YbAu₃ in Pmmn, orthorhombic by r2SCAN+rVV10 (remark: the magnetic order is undecided) → net magnetization 0.0 μB/atom
Y₄MgS₂ in Cmcm, orthorhombic by DFT (PBEsol) → net magnetization 0.0 μB/atom
Sr₄V₄O₁₁ in R-3m, rhombohedral by r2SCAN meta-GGA (remark: the magnetic order is undecided) → net magnetization 0.0 μB/atom
LaScNiP₂ in P-3m1, trigonal by r2SCAN meta-GGA → net magnetization 0.0 μB/atom
CaTmIn₆ in P4/mmm, tetragonal by r2SCAN meta-GGA (remark: 4f moments left out) → net magnetization 0.0 μB/atom
perovskite potassium trifluorozincate in Pm-3m, cubic by r2SCAN+rVV10 → net magnetization 0.0 μB/atom
DyAgO2 in R-3m by r2SCAN meta-GGA (remark: 4f moments left out) → net magnetization 0.0 μB/atom
LaIrO4 in P21/c by r2SCANh → net magnetization 0.0 μB/atom
Hg₈Zn₃TiTe₁₂ in P1, triclinic by r2SCAN+rVV10 (remark: the magnetic order is undecided) → net magnetization 0.0 μB/atom
Mg₁₅ZnNb₃₂O₉₆ in C2, monoclinic by r2SCAN meta-GGA → net magnetization 0.0 μB/atom
CuHf₆N₄ in Cmcm, orthorhombic by r2SCAN meta-GGA → net magnetization 0.0 μB/atom
iron(II) selenide in I4/mmm, tetragonal by r2SCAN+rVV10 → net magnetization 0.0 μB/atom
ScMn₄Al₈ in I4/mmm, tetragonal by r2SCAN meta-GGA → net magnetization 0.0 μB/atom
SrAg₄In₈ in I4/mmm, tetragonal by r2SCAN meta-GGA → net magnetization 0.0 μB/atom
gallium trifluoride in R-3c, rhombohedral by r2SCAN+U → net magnetization 0.0 μB/atom
Bi₈VSb₇O₃₂ in P-1, triclinic by r2SCAN meta-GGA → net magnetization 0.0 μB/atom
Ag2SiS3 in Cmc21 by r2SCAN+rVV10 → net magnetization 0.0 μB/atom
K3Mn2O8 in P21/m by HSE06 hybrid DFT (remark: the magnetic order is undecided) → net magnetization 0.1 μB/atom
cubic double perovskite barium zinc tungstate by r2SCAN meta-GGA → net magnetization 0.0 μB/atom
Ti2GaC MAX phase in P63/mmc by r2SCAN meta-GGA → net magnetization 0.0 μB/atom
MgSnF4 in C2 by HSE06+D3 → net magnetization 0.0 μB/atom
LiSiF₅ in P-1, triclinic by r2SCAN+rVV10 → net magnetization 0.0 μB/atom
Zr₂Ir₆B in Fm-3m, cubic by r2SCAN meta-GGA → net magnetization 0.0 μB/atom
PtIn in P6₃/mmc, hexagonal by r2SCAN meta-GGA → net magnetization 0.0 μB/atom